RPBE run on Ga2SeS, sheet (remark: doubtful) finished: VBM depth below vacuum = 5.8 eV
r²SCAN run on SnO (tin monoxide), two-dimensional (2D) nanosheet finished: VBM depth below vacuum = 5.8 eV
PBEsol run on WMoS4, two-dimensional (2D) nanosheet finished: VBM depth below vacuum = 5.9 eV
PBE run on Hf2Zr3S10, two-dimensional (2D) nanosheet finished: VBM depth below vacuum = 6.4 eV
HSE06@PBE run on Al6TeSe3S2, two-dimensional (2D) nanosheet, using the Ga6TeSe3S2 cell parameters (remark: doubtful) finished: VBM depth below vacuum = 6.4 eV
HSE06 run on CdBiSbTe4, two-dimensional (2D) nanosheet finished: VBM depth below vacuum = 5.2 eV
PBE run on ZrS2 (zirconium disulfide), two-dimensional (2D) nanosheet, using the SnS2 cell parameters finished: VBM depth below vacuum = 6.5 eV
r²SCAN run on SnSe (tin selenide), two-dimensional (2D) nanosheet, both in-plane lattice constants changed by -2% (remark: doubtful: it relaxed to a cell whose proportions differ from the given one's by over 8%) finished: VBM depth below vacuum = 4.6 eV